DFT-PBEsol run on BiIn₃Pd₂ (Fmm2) finished: lowest optical phonon at the zone centre (negative if imaginary) = 69.06 cm⁻¹
DFT-r2SCAN run on CuNiCo₄ (P6̄) finished: lowest optical phonon at the zone centre (negative if imaginary) = 137.6 cm⁻¹
DFT-PBEsol run on CoFeF₆ (R3̄) finished: lowest optical phonon at the zone centre (negative if imaginary) = 89.61 cm⁻¹
PET-OMat-S (machine-learned potential) run on CrNaTe₂ (R3̄m) finished: lowest optical phonon at the zone centre (negative if imaginary) = -68.43 cm⁻¹
DFT-PBEsol run on NbRu5NiAl5 (I-4m2) finished: lowest optical phonon at the zone centre (negative if imaginary) = 123.7 cm⁻¹
DFT-PBEsol run on HgNi₄Hf (F4̄3m) finished: lowest optical phonon at the zone centre (negative if imaginary) = 114.0 cm⁻¹
DFT-PBEsol run on CuPtBa₂Sb₂ (P6̄m2) finished: lowest optical phonon at the zone centre (negative if imaginary) = 38.86 cm⁻¹
MACE-MPA-0 (machine-learned potential) run on ordered GaP₀.₈As₀.₂ (R3̄m) finished: lowest optical phonon at the zone centre (negative if imaginary) = 58.02 cm⁻¹
SevenNet-l3i5 (machine-learned potential) run on AuYOTe (Cmme) finished: lowest optical phonon at the zone centre (negative if imaginary) = 21.33 cm⁻¹
PET-OMat-S (machine-learned potential) run on K2Al3 (I4/mmm) finished: lowest optical phonon at the zone centre (negative if imaginary) = 48.22 cm⁻¹
DFT-PBEsol run on ZrMoSi (I4/mmm) finished: lowest optical phonon at the zone centre (negative if imaginary) = 139.1 cm⁻¹
DFT-PBEsol run on CsRb2BiO4 (I-42m) finished: lowest optical phonon at the zone centre (negative if imaginary) = -45.73 cm⁻¹